First-principles data

Within r²SCAN, VW (space group Pm3̄m, No. 221) is found to have a theoretical density of 13.52 g cm⁻³, a mean nearest-neighbor separation of 2.656 angstrom, a cell length a of 3.066 angstrom and a ⟨d⟩ from the W site to its 8 NNs of 2.656 angstrom. CrMo₂Co₆Zn₃ (space group Cmmm, No. 65) was studied in r²SCAN (remark: without LO-TO splitting), where its top zone-centre optical mode equals 299 1/cm. LaSbO₄ (space group I4₁/a, No. 88) was studied in r²SCAN (remark: without LO-TO splitting), where its top zone-centre optical mode equals 738 1/cm. Experiment gives unstrained BeSe (F-43m) a band gap of 4.0 eV. BeSe (space group P-3m1) (on the lattice of BeS) was studied in DD-RSH-CAM, where its theoretical band gap equals 3.69 eV. Within r²SCAN-L, SrFe₂PAs (space group I4mm, No. 107) is found to have a N(E) within ~0.4 eV of EF of 0.705 states/eV per atom. Within PBEsol, CsRbV2N4 (space group F-43m) is found to have a bulk modulus B0 of 112 GPa. SrRh₄P₃ (space group P4/mmm, No. 123) was studied in r²SCAN, where its average volume per atom equals 16.6 Å3/atom. Ag₂CdSnS₃Se (space group Cm, No. 8) was studied in HSE06 (remark: without LO-TO splitting), where its top zone-centre optical mode equals 337 1/cm. Ta2GeC (space group P63/mmc) was studied in PBEsol, where its average volume per atom equals 13.9 Å3/atom. Within PET-OMat-S (machine-learned potential), ordered Zn₀.₅Cd₀.₅S (space group Pmc2₁, No. 26) is found to have a directionally averaged lattice thermal conductivity κL at room temperature of 10.90 W/(m·K) and a lattice thermal conductivity (κxx + κyy + κzz)/3 at room temperature with one isotope per element of 11.44 W/(m·K). Sc6InN7 (space group R-3) was studied in PBEsol, where its lowest Γ-point phonon frequency excluding acoustic modes (imaginary reported as negative) equals 159.1 1/cm, its average high-frequency dielectric constant equals 10.31, its directionally averaged lattice thermal conductivity κL at room temperature equals 13.53 W/(m·K), its κL perpendicular to c at room temperature equals 13.62 W/(m·K), its lattice thermal conductivity κL along c at room temperature equals 13.33 W/(m·K) and its lattice thermal conductivity (κxx + κyy + κzz)/3 at room temperature with one isotope per element equals 13.54 W/(m·K). Mg₄ZnS₃Se₂ (space group R3m, No. 160) was studied in PET-OMAD-S (machine-learned potential), where its isotropic shear modulus μ (Hill approximation) equals 17.43 GPa, its isotropic Young's modulus in the Voigt–Reuss–Hill (VRH) scheme equals 47.25 GPa, its elastic tensor component C11 equals 84.34 GPa, its elastic tensor component C12 equals 42.76 GPa, its elastic tensor component C13 equals 36.71 GPa and its elastic tensor component C33 equals 89.80 GPa.